Task: estimate the PBEsol on HSE06 geometries result for a defect pair of a Si monovacancy and an O dopant on a C site (V_Si–O_C) in 4H-silicon carbide (4H polytype, charge -1, spin 1/2, on the hexagonal site of C and the quasi-cubic site of Si, about C1 symmetry, nucleus: C with 3 Si at 1.83 to 1.84 Å, with the most spin).
Answer: isotropic ¹³C hyperfine coupling a 85.2 MHz, axial ¹³C hyperfine coupling b (A∥ = a + 2b) 45.5 MHz and net spin on the atom (in its Voronoi cell) 0.528 electrons